DFT results

HSE06 on r²SCAN+rVV10 geometries run on vacancy-compensated Ba-doped Pca2₁ Hf0.5Zr0.5O2, Ba on 6.25% of cation sites and vacancies on 3.12% of O sites, epitaxially strained to the (111) plane of the polar phase at 0% biaxial strain, in its own lowest-energy orientation, single Hf15Zr15Ba2O62 SQS (remark: not checked against measurements) finished: computed band gap (counting any defect levels) = 5.32 eV
RPBE on r²SCAN geometries run on tantalum(IV) carbide (space group #225), potassium dopant on a tantalum site (K(Ta)), chemical potentials bounded by the elemental phases or spontaneous vacancy formation, competing compounds not considered (remark: not checked against measurements) finished: solution energy (Ta-rich, K from bulk K) = 5.96 eV, solution energy (C-rich, K from bulk K) = 5.55 eV
RPBE//rev-vdW-DF2 run on CH3 adsorbed on Si-terminated CoSi2(111) precovered with 0.7 iPr-dad per nm², 1.49 nm² cell, iPr-dad: 1,4-diisopropyl-1,4-diazabutadiene (remark: the same calculation in rev-vdW-DF2 missed its lab check on clean surfaces; the clean surface's cell may differ in width) finished: change in adsorption energy from the clean surface (positive if weaker) = 0.01 eV
r2SCAN run on In-Ga-Zn oxide (amorphous, 4:1:1 metal atomic ratio), In atom (bonded to 5 O; to 6 O without the defect; 2.54 Å from the defect) at an O vacancy (charge +2; the missing O was bonded to 3 In; nearest metals In at 2.3 Å, In at 2.5 Å, In at 2.8 Å, In at 3.0 Å and In at 3.1 Å) (remark: not checked against measurements; a learned potential made the glass; without the cell's charged background, about 0.2 eV higher per unit of positive charge; with the core hole its sign may differ) finished: initial-state In 1s binding-energy shift (relative to its element's mean in the defect-free film) = -0.10 eV, initial-state In 1s binding-energy shift (relative to the same atom without the defect) = 0.48 eV